Q: What does r²SCAN give for Sc₂Hf₃ZrAl₆ intermetallic [Imm2, no. 44]?
A: The density is 6.433 g/cm³, the mean distance to the nearest neighbour is 2.955 Å, the lattice constant a is 4.265 Å, the lattice constant b is 8.311 Å, the lattice constant c is 12.79 Å and the mean distance from Zr to its 12 nearest neighbours is 2.990 Å.